{"compound": "bare Ir(111)", "system": "ordered monolayer of the carboxylic acid C12H24O3 (R-COOH → RCOO* + ½ H2, R = 11-hydroxyundecyl), 4.49 molecules per nm², 2 per cell", "method": "BEEF-vdW on rev-vdW-DF2 geometries", "remark": "not checked against measurements; a thicker slab probably binds a little more strongly", "reaction energy per molecule (from the uncoated surface and the gas, negative if favourable) [eV]": -1.13}
{"compound": "polar o-HfO2 with 12.5% of the cations replaced by Y and 3.12% of the O sites left vacant as compensation", "system": "Hf28Y4O62 SQS (one configuration), (001) film, in-plane strain +2% biaxial, single domain, long axis labelled 1, polarization axis labelled 3 with its sense taken from the fluorite parent", "method": "PBEsol", "remark": "not checked against measurements", "elastic constant C44 [GPa]": 72, "elastic constant C55 [GPa]": 48, "elastic constant C66 [GPa]": 87}